{"compound": "monoclinic PbMoTaHf (0 0 1) surface", "space_group": "C2/m", "method": "the study of adsorption in HSE06+D4 (starting from r2SCAN's structures)", "adsorption energy of H by HSE06+D4 [eV]": 0.64}
{"compound": "beta′-MoO3 (0 0 1) surface", "method": "the study of adsorption in HSE06+D4 (starting from r2SCAN's structures)", "adsorption energy of H by HSE06+D4 [eV]": -0.79}
{"compound": "Mo5Ga", "space_group": "P-3m1", "system": "(11-20) surface", "method": "the study of adsorption in HSE06+D4 (starting from r2SCAN's structures)", "adsorption energy of H by HSE06+D4 [eV]": -1.11, "adsorption energy of N by HSE06+D4 [eV]": -2.68, "adsorption energy of H less that of N by HSE06+D4 [eV]": 1.57}
{"compound": "MgGa2SiP4", "space_group": "I-42m", "system": "(102) surface, slab: large", "method": "the study of adsorption in HSE06+D4 (starting from r2SCAN's structures)", "adsorption energy of H by HSE06+D4 [eV]": -0.22}
{"compound": "orthorhombic VRb3TeSe3 (0 1 1) surface", "space_group": "Pnma", "system": "slab: large", "method": "the study of adsorption in HSE06+D4 (starting from r2SCAN+rVV10's structures)", "adsorption energy of H by HSE06+D4 [eV]": -0.02}
{"compound": "pyrochlore Ru2Y2O7 (1 1 0) surface", "method": "the study of adsorption in HSE06+D4 (starting from r2SCAN's structures)", "adsorption energy of H by HSE06+D4 [eV]": -1.48}
{"compound": "Ti5Al11", "space_group": "C2/m", "system": "(001) surface", "method": "the study of adsorption in HSE06+D4 (starting from r2SCAN's structures)", "adsorption energy of H by HSE06+D4 [eV]": -0.60, "adsorption energy of N by HSE06+D4 [eV]": -1.54, "adsorption energy of H less that of N by HSE06+D4 [eV]": 0.94}
{"compound": "2H-SiC (10-10) surface", "space_group": "P6_3mc", "system": "slab: large", "method": "the study of adsorption in HSE06+D4 (starting from r2SCAN's structures)", "adsorption energy of H by HSE06+D4 [eV]": -1.01}
{"compound": "orthorhombic Hf5Ge4 (1 0 1) surface", "space_group": "Pnma", "method": "the study of adsorption in HSE06+D4 (starting from r2SCAN's structures)", "adsorption energy of H by HSE06+D4 [eV]": -1.41}
{"compound": "trigonal OsNi2Te6 (0001) surface", "space_group": "P-31m", "method": "the study of adsorption in HSE06+D4 (starting from r2SCAN's structures)", "adsorption energy of H by HSE06+D4 [eV]": -0.44, "adsorption energy of S by HSE06+D4 [eV]": 0.38, "adsorption energy of H less that of S by HSE06+D4 [eV]": -0.82}
{"compound": "monoclinic Hf17Ge18 (0 0 1) surface", "space_group": "P2_1", "method": "the study of adsorption in HSE06+D4 (starting from r2SCAN's structures)", "remark": "on one of two sides that nearly tie", "adsorption energy of H by HSE06+D4 [eV]": -0.33, "adsorption energy of H less that of N by HSE06+D4 [eV]": 0.82}
{"compound": "Nb5N6", "space_group": "P63/mcm", "system": "(10-12) surface", "method": "the study of adsorption in HSE06+D4 (starting from r2SCAN's structures)", "adsorption energy of H by HSE06+D4 [eV]": -0.88}